Calculated properties

1. (010) MgRh3 surface (Imm2, orthorhombic), terminated by 2 Rh, with MgRh beneath: r²SCAN electron work function 5.15 eV